Calculated properties

DFT-LDA predicts that a Cd-on-Si substitution (site 2 of 2) in 4H-silicon carbide (1 in every 16 substituted) (remark: doubtful) has a net spin magnetization integrated over the cell of 0.108 Bohr magnetons and a largest single-site spin moment (m_max) of 0.013 Bohr magnetons.
PET-OMAD-S (machine-learned potential) predicts that BeCd3SeTe3 (space group Cm) has a G_Hill of 14.49 GPa, a polycrystalline Young's modulus (Hill) of 39.26 GPa, a frequency of the highest optical mode at Γ in the computed cell of 428.9 cm-1, a Hill-averaged Poisson ratio of 0.355, a longitudinal sound speed in the polycrystalline material of 3.357 km/s and a polycrystalline transverse sound velocity of 1.592 km/s.
PET-OMAD-S (machine-learned potential) gives YAu6Al (space group C2/m) a G_Hill of 19.29 GPa, a polycrystalline Young's modulus (Hill) of 55.10 GPa, a Hill-averaged Poisson ratio of 0.428, a longitudinal sound speed in the polycrystalline material of 3.183 km/s, a polycrystalline transverse sound velocity of 1.127 km/s and a Debye temperature (elastic) of 146.2 K.
DFT (PBEsol) gives a Nb-on-Ti substitution in Ti2VMo2 (space group R-3m) (1 in every 14 substituted) a density of states within about 0.4 eV of the Fermi energy of 1.204 states/eV per atom.
HSE06 hybrid DFT predicts that the (010) surface of Ca2ZnNAs (space group P21/m) (5.7 Å thin film) has an IP of 4.2 eV.
DFT-LDA predicts that a Ca-on-Na substitution in NaO4I (space group C2/c) (1 in every 4 substituted) (remark: doubtful: it includes the strain energy of another functional's geometry) has a substitution energy of -4.0 eV.
r2SCAN+D3(BJ) gives Hf2PtSe4Te2 (space group Cm) a volume of 26 Å^3/atom.
DFT (PBEsol) predicts that ordered PbSnS1.75Se0.25 (space group Pm) has a lattice parameter a of 8.260 Å, a b of 4.127 Å and a unit-cell edge length c of 11.73 Å.
HSE06 hybrid DFT gives TaPtGe (space group Pnma) a volume of 16 Å^3/atom.
GAM gives Rb2NaZrOF5 (space group I4mm) (remark: doubtful: it includes the strain energy of another functional's geometry) a formation energy of -3.1 eV per atom.
r2SCAN meta-GGA gives a Ca-on-In substitution in wolframite indium tantalate (1 in every 4 substituted) a substitution energy of -0.9 eV.
HSE06 hybrid DFT gives In3AlSb4 (space group P-1) a density of states within about 0.4 eV of the Fermi energy of 0.493 states/eV per atom.
DFT (PBEsol) gives a Eu-on-La substitution in rhombohedral lanthanum gallate (25% Eu substitution) a computed maximum bandgap in the neighbourhood of the Fermi energy of 3.483 eV and a computed E_LUMO − E_HOMO of 0.000 eV. Experiment gives undoped LaGaO3 (orthorhombic perovskite, Pnma) a band gap of 4.4 eV.
HSE06 hybrid DFT predicts that the (101) surface of Ta2Nb2Mn (space group I4/mmm) (12.4 Å thin film) has a vacuum work function of 3.4 eV.
r2SCAN+SOC gives a neutral N monovacancy (site 3 of 6) in Hf6ZrCN6 (space group R3m) (56-atom simulation cell, with respect to the elemental phases) (remark: doubtful: it includes the strain energy of another functional's geometry) a formation energy of 3.5 eV.
DFT (PBEsol) predicts that a Pb-on-In substitution (site 1 of 4) in ordered In0.5Ga0.5P0.75As0.25 (space group Pm) (1 in every 8 substituted) has a computed E_LUMO − E_HOMO of 0.000 eV.
HSE06 hybrid DFT predicts that a (100) film of Sr2Ni3 (about 8 Å thick, with Ba for the outermost Sr) has a net magnetic moment μ of 0.2 μB per atom.
DFT (PBEsol) predicts that Mn2Pd3Ag4Au2 (space group C2/m) has a mean interatomic distance between gold and its 12 nearest neighbouring atoms of 2.806 Å and a mean interatomic distance between silver and its 12 nearest neighbouring atoms of 2.807 Å.
PET-OMAD-S (machine-learned potential) predicts that the (110) surface of HfNbIn (space group I4mm) (7.5 Å film) has an E_surf of 1.8 J/m².
PET-OMat-S (machine-learned potential) gives Zn substituting for Cd (site 2 of 2) in Cd2HgSe3 (space group R3) (1 in 8) a substitution energy of -0.1 eV.
HSE06 hybrid DFT gives the (010) surface of manganese tetraboride (space group Pnnm) (10.7 Å thin film) (remark: doubtful) a vacuum work function of 5.8 eV.
r2SCAN meta-GGA gives GaAl3B4CN7 (space group P1) (intermediate pair configuration) (remark: doubtful: the cells may differ in a second way, such as a distortion that only some of them made, so their differences needn't come from the stated change) a pair binding energy (negative = bound) of -4.446 eV.
HSE06 hybrid DFT gives Au4Ag7Sb (space group C2/m) a density of states within about 0.4 eV of the Fermi energy of 0.216 states/eV per atom.
DFT (PBEsol) gives Cs4BaCaCl4IBr3 (space group Amm2) a formation energy of -2.1 eV per atom.
DFT (PBEsol) predicts that a neutral Sc monovacancy in MgScNi (space group P4/mmm) (24 atoms/cell) has a density of states within about 0.4 eV of the Fermi energy of 0.635 states/eV per atom.
r2SCAN meta-GGA predicts that the (010) surface of PtSeTe (space group C2/m) (9.9 Å thin film) has a density of states within about 0.2 eV of the Fermi energy of 0.435 states/eV per atom.
r2SCAN meta-GGA predicts that HfAu5Zn4 (space group P4/mmm) (remark: doubtful: the k-mesh, or the interpolation on it, may be too coarse) has a lattice parameter a of 3.155 Å and a unit-cell edge length c of 16.40 Å.
DFT (PBEsol) predicts that the (110) surface of SrTl (space group Pm-3m) (14.2 Å thin film) has an E_surf of 0.6 J/m².
HSE06 hybrid DFT gives Zr4N3O (space group Cmmm) a bulk modulus K of 245 GPa.
r2SCAN+D3(BJ)-ATM predicts that a neutral Ga monovacancy (next to 1 Ga, 2 S and 1 Te) in a sheet of ordered GaTe0.5S0.5 (32 atoms/cell) has a net spin magnetization integrated over the cell of 1 Bohr magnetons and a largest single-site spin moment (m_max) of 0.074 Bohr magnetons.
DFT (PBEsol) predicts that the (100) surface of BaCoNiP2 (space group I-4m2) (7.6 Å film) has a vacuum work function of 3.7 eV.
vdW-DF-C09 predicts that the (100) surface of Hf2Ni2Zn3 (space group C2/m) (8.2 Å thin film) (remark: doubtful: it includes the strain energy of another functional's geometry) has an E_surf of 2.6 J/m².